Calculated properties

SevenNet-l3i5 (machine-learned potential) predicts that CaZn2Ga2 (P4/nmm) has a volume of 19.5 Å³ per atom. PET-MAD-S 1.6 (machine-learned potential) gives TaNbCN (P3m1) (+2.4% biaxial strain in the (0001) plane) a volume of 11.3 Å³ per atom.